First-principles data

r²SCAN run on L12 PdCu3 (Pm-3m), at 600 K finished: median mean free path of heat carriers = 3.4 nm, median speed of heat-carrying phonons = 2.5 km/s, median phonon scattering time for heat-carrying modes = 1.4 ps
r²SCAN run on Na₂CuScF₇ (Pnma, no. 62), at 300 K finished: median mean free path of heat carriers = 5.1 nm, median speed of heat-carrying phonons = 2.6 km/s, median phonon scattering time for heat-carrying modes = 1.8 ps
r2SCAN+rVV10 run on W3MoSe6S2 (P3m1), at 300 K finished: median mean free path of heat carriers = 210 nm, median speed of heat-carrying phonons = 2.7 km/s, median phonon scattering time for heat-carrying modes = 59 ps
r2SCAN+U run on NiPtHfO₆ (P4₂nm, no. 102), at 600 K finished: median mean free path of heat carriers = 20 nm, median speed of heat-carrying phonons = 2.5 km/s, median phonon scattering time for heat-carrying modes = 7.4 ps
r²SCAN run on AgMnIn4S8 (R3m), at 300 K finished: median mean free path of heat carriers = 63 nm, median speed of heat-carrying phonons = 2.3 km/s, median phonon scattering time for heat-carrying modes = 23 ps
r²SCAN run on α-bismuth orthotantalate, at 600 K finished: median mean free path of heat carriers = 3.2 nm, median speed of heat-carrying phonons = 1.9 km/s, median phonon scattering time for heat-carrying modes = 2.0 ps
r²SCAN run on Ba₄La₂RuSbO₁₂ (C2/m, no. 12), at 300 K finished: median mean free path of heat carriers = 2.5 nm, median speed of heat-carrying phonons = 2.2 km/s, median phonon scattering time for heat-carrying modes = 1.7 ps
r2SCAN+U run on VSiO(PO4)2 (P4/ncc), at 600 K finished: median mean free path of heat carriers = 18 nm, median speed of heat-carrying phonons = 3.4 km/s, median phonon scattering time for heat-carrying modes = 4.5 ps
r²SCAN run on sodalite-type Li₄Be₃(PO₄)₃Cl, at 300 K finished: median mean free path of heat carriers = 120 nm, median speed of heat-carrying phonons = 4.0 km/s, median phonon scattering time for heat-carrying modes = 30 ps
r²SCAN run on pseudo-hollandite RbCr₅Se₈, at 300 K finished: median mean free path of heat carriers = 12 nm, median speed of heat-carrying phonons = 1.9 km/s, median phonon scattering time for heat-carrying modes = 6.6 ps
r2SCAN+rVV10 run on copper aluminum telluride (I4̄2d, no. 122), at 600 K finished: median mean free path of heat carriers = 89 nm, median speed of heat-carrying phonons = 2.1 km/s, median phonon scattering time for heat-carrying modes = 39 ps
r2SCAN+U run on BaNi(PO₄)₂ (P3̄, no. 147), at 300 K finished: median mean free path of heat carriers = 16 nm, median speed of heat-carrying phonons = 3.0 km/s, median phonon scattering time for heat-carrying modes = 6.3 ps